indium gallium oxide (amorphous, 2 In per 1 Ga), In atom (with a share of the trapped electrons; neighbours O at 2.15, 2.23, 2.24, 2.27 and 2.31 Å; nearest metal In at 2.79 Å; 1.99 Å from the defect) at an O vacancy (charge 0; the missing O was bonded to 3 In and 1 Ga; nearest metals In at 1.7 Å, In at 2.0 Å, Ga at 2.2 Å, In at 2.7 Å and Ga at 3.3 Å) by HSE06 ΔSCF on r2SCAN geometries (remark: not checked against measurements; a learned potential made the glass; includes a lasting rearrangement of the glass) => ΔE$_{B}$(In 3d) with respect to the pristine-film In average 0.00 eV
monoclinic hafnium dioxide (space group P2$_{1}$/c), substitutional As on the O site ($\mathrm{As_{O}}$), on the O site with 3 Hf neighbours at a mean 2.08 Å, net spin 0 μB at charge +3 and 1 μB at charge +2, in a metastable form at charge +3 by HSE06 (remark: it has rearranged away from the named sites; one charge is never the lowest (negative U); such values missed their lab check) => emission linewidth at 0 K for electron capture by the +3 charge state 0.45 eV
intermetallic Pd$_{2}$Al$_{3}$ (space group P$\bar{3}$m1), mode I cleavage on (0001), D513 structure, cut between atomic planes 1.50 Å apart, with Al outermost on both sides by r2SCAN (remark: not checked against measurements) => relaxed W$_{sep}$ (1×1 cell, total for the two surfaces) 3.18 J/m2, unrelaxed work of separation (both surfaces combined) 3.33 J/m2, ideal cleavage strength (rigid separation) 21.4 GPa, critical opening δ$_{c}$ at peak cohesive stress 0.6 Å, rigid W$_{sep}$ per broken bond 0.64 eV
porous organosilicate glass (SiCOH) with a CH3:Si ratio of 2:3 (Si$_{27}$C$_{18}$O$_{45}$H$_{54}$ model), reaction Si-CH3 + H2 → Si-H + CH4 of one molecule with one Si-CH3 bond, at one 1.84 Å bond picked for a low transition state, with the attacked Si bonded to 3 O and 1 C, and the leaving C to 3 H and 1 Si at angles of 110°, 111° and 111° to the bond by rev-vdW-DF2 on r2SCAN+rVV10 geometries (remark: the same calculation in r2SCAN+rVV10 missed its lab check on reaction energies; the glass is a bond-switching model) => final-state energy relative to the free reactant molecule and pristine glass (by-product in the gas phase, negative if exoergic) -0.07 eV
Fe⁻ formation from gaseous Fe(C$_{6}$H$_{6}$) by electron attachment with loss of neutral C$_{6}$H$_{6}$ by r2SCAN-D4//ωB97X-D3(BJ) (remark: not checked against measurements) => minimum energy thermochemically required for the reaction at 0 K 0.75 eV
silicon-I, B–vacancy defect pair ($\mathrm{B_{Si}}$–$\mathrm{Vac_{Si}}$), charge 0, spin 1/2, about Cs symmetry, nucleus: Si with 4 Si at 2.34 to 2.38 Å, 5.94 Å from the atom with the most spin, mean of 2 alike by HSE06 (remark: the isotropic part lacks core polarization) => ²⁹Si isotropic hyperfine coupling constant -19.0 MHz, A$_{dip}$(²⁹Si) (A∥ = A$_{iso}$ + 2A_dip) -3.33 MHz
zinc-blende SiGe (space group F$\bar{4}$3m), Ge vacancy defect ($\mathrm{Vac_{Ge}}$), an ordered alloy, charge -3, spin 1/2, about C2v symmetry, nucleus: Si with 3 Ge at 2.44 to 2.46 Å, 3.1 Å from the atom with the most spin, mean of 2 alike by HSE06 (remark: a lower, rearranged state exists; the state is in doubt; rough, as it's sensitive to the k-mesh; the isotropic part lacks core polarization) => ²⁹Si isotropic hyperfine coupling constant 26.5 MHz, A$_{dip}$(²⁹Si) (A∥ = A$_{iso}$ + 2A_dip) 0.23 MHz
unsupported (001) nanosheet comprising 6 cationic layers of antipolar Pbca-Hf$_{0.5}$Zr$_{0.5}$O$_{2}$, indexed on a 10.0 × 5.2 × 5.1 Å cell, Hf and Zr in alternate planes, at -1.5% biaxial strain, bare by r2SCAN+rVV10 (remark: not checked against measurements) => average bond length d$_{avg}$ of surface O coordinated to 2 metal atoms 1.98 Å, mean Bader charge of 2-coordinate oxygen at the surface -1.22 e, average bond length d$_{avg}$ of surface O coordinated to 3 metal atoms 2.11 Å, mean Bader charge of 3-coordinate oxygen at the surface -1.29 e, average bond length d$_{avg}$ of surface O coordinated to 4 metal atoms 2.17 Å, mean Bader charge of 4-coordinate oxygen at the surface -1.33 e
gaseous TiCl(NH2)3⁺, doublet, cation of: triamidochlorotitanium by ωB97X-D3(BJ) => Hirshfeld charge on Ti 0.64 e, Hirshfeld charge on Cl -0.08 e, lowest Hirshfeld group charge among the amido ligands 0.04 e, most positive Hirshfeld partial charge on a single amido (NH₂) ligand 0.34 e, Ti Hirshfeld spin population -0.07, Cl Hirshfeld spin population 0.01
2H-molybdenum(IV) sulfide (space group P6$_{3}$/mmc), substitutional Ca on the Mo site ($\mathrm{Ca_{Mo}}$) by DD-RSH-CAM => minimum Ca–S interatomic distance in charge state 0 2.58 Å, Ca displacement from the ideal lattice site, charge state 0 0.00 Å, minimum Ca–S interatomic distance in charge state -1 2.58 Å, Ca displacement from the ideal lattice site, charge state -1 0.02 Å
low-density amorphous structure of InGaZnO$_{4}$ at 4.75 grams per cubic centimetre, O atom (bonded to 2 In, 1 Ga and 1 Zn at 1.90 to 2.32 Å), defect-free, quenched sample 7 by r2SCAN with semicore states (remark: such values missed their lab check; a learned potential made the glass) => ¹⁷O quadrupole coupling constant (C_Q) -2.33 MHz
ZnO (P63mc) with Ge on 1.39% of the Zn sites (5.9×10²⁰ cm⁻³), periodic array of neutral dopants, at the undoped r2SCAN lattice, no spin-orbit coupling by LAK on r2SCAN geometries (remark: the same calculation in HSE06 missed its lab check) => c-axis optical effective mass of the undoped host at the same electron density in the rigid-band approximation 0.458 m₀, optical effective mass normal to c of the undoped host at the same electron density in the rigid-band approximation 0.475 m₀
the reaction Al(C2H5)3* → Al(C2H5)2* + C2H5* on Al/Rh-terminated RhAl(110) by optB88-vdW//rev-vdW-DF2 (remark: the same calculation in rev-vdW-DF2 missed its lab check) => energy barrier for the surface reaction from the adsorbed initial state 0.29 eV, apparent activation energy relative to the gas-phase reactant -1.43 eV
polar orthorhombic (Pca21) HfO2 with Al on 6.25% of the cation sites and Ta on 6.25% of the cation sites, stress-free, one quasi-random Hf28Al2Ta2O64 cell by r2SCAN (remark: not checked against measurements) => tr(ε$_{∞}$)/3 4.69
amorphous TiO2 with 4.1 OH per nm², carrying the product of Ru(dmbd)(CO)3 → Ru(dmbd)(CO)2* + CO, reaction Ru(dmbd)(CO)2* + H2 → RuH(CO)2(dmbd·H)* (and then RuC8H12O2 leaves to the gas), 1.46 nm² cell by HSE06-D3(BJ)//r2SCAN+rVV10 (remark: not checked against measurements; a lower path may exist; one patch of a glass that a learned potential made; the saddle may be that of another motion) => E$_{a}$ from the adsorbed state 1.00 eV, E$_{TS}$ relative to the separated reactants 0.71 eV
SiH$_{2}$Cl$_{2}$/NiSi(111) (Ni/Si termination, Cp precoverage 1.9 nm⁻²), 1.54 nm² cell by rev-vdW-DF2 (remark: this method missed its lab check on clean surfaces; an adsorbed state may be short-lived) => surface binding energy of the adsorbate, E$_{b}$ (negative if bound) -0.46 eV